First-principles data

formula  space group  case  theory  result  observed
MgO  Pm3̄m, No. 221  -  r²SCAN  density ρ 3.71 g/cm^3; decomposition energy (negative if stable) 810 meV per atom; atomisation energy per atom 4.44 eV atom⁻¹  MgO (Fm-3m): cohesive energy 1000 kJ/mol; MgO (periclase, Fm-3m): density 3.6 g/cm³ (specific gravity)
CaAg₂Bi₂  P4/nmm, No. 129  -  r2SCAN+rVV10  density ρ 8.28 g/cm^3; decomposition energy (negative if stable) 128 meV per atom; atomisation energy per atom 2.99 eV atom⁻¹; density of states at the Fermi level 0.23 per eV per atom  -
LaTh₃S₄  C2/m, No. 12  -  r²SCAN  density ρ 8.37 g/cm^3; decomposition energy (negative if stable) 10 meV per atom; atomisation energy per atom 6.33 eV atom⁻¹; density of states at the Fermi level 0.54 per eV per atom  -
Na₂AgAl₃(P₂S₆)₃  C2, No. 5  -  r2SCAN+rVV10  density ρ 2.69 g/cm^3; decomposition energy (negative if stable) 11 meV per atom; atomisation energy per atom 3.78 eV atom⁻¹  -
PbLu₂O₂  I4/mmm, No. 139  -  r²SCAN  density ρ 10.10 g/cm^3; decomposition energy (negative if stable) -24 meV per atom; atomisation energy per atom 6.17 eV atom⁻¹; density of states at the Fermi level 0.21 per eV per atom  -
zinc-blende MgSe  F4̄3m, No. 216  -  r2SCAN+rVV10  density ρ 3.30 g/cm^3; decomposition energy (negative if stable) 19 meV per atom; atomisation energy per atom 3.71 eV atom⁻¹  MgSe (cubic): density 4.2 g/cm³; MgSe (phase not stated): cohesive energy 662 kJ/mol (heats of formation)
Ta₂Cr₂C₃  R3̄m, No. 166  NM calculation  r²SCAN  density ρ 11.11 g/cm^3; atomisation energy per atom 6.82 eV atom⁻¹; density of states at the Fermi level 0.481 per eV per atom  -
SrPtIn4  Cmcm  -  r²SCAN  density ρ 8.34 g/cm^3; decomposition energy (negative if stable) -1 meV per atom; atomisation energy per atom 3.46 eV atom⁻¹; density of states at the Fermi level 0.32 per eV per atom  -
NbTeSe  R3m, No. 160  -  r2SCAN+rVV10  density ρ 6.65 g/cm^3; decomposition energy (negative if stable) 15 meV per atom; atomisation energy per atom 4.73 eV atom⁻¹; density of states at the Fermi level 0.40 per eV per atom  -
Ag₂Ga₂TeSe₃  C2, No. 5  -  r²SCAN  density ρ 5.69 g/cm^3; decomposition energy (negative if stable) 9 meV per atom; atomisation energy per atom 3.14 eV atom⁻¹  -
Ca2Bi2Te5  P-3m1  -  r2SCAN+rVV10  density ρ 6.19 g/cm^3; decomposition energy (negative if stable) 20 meV per atom; atomisation energy per atom 3.44 eV atom⁻¹  -
Pb₇BeTi₈O₂₄  Pm, No. 6  -  B3LYP  density ρ 6.42 g/cm^3; decomposition energy (negative if stable) 35 meV per atom  -